Q: What does SevenNet-0 (machine-learned potential) give for Nb2CIn MAX phase (space group P63/mmc)?
A: The formation energy per atom is -0.46 eV atom⁻¹.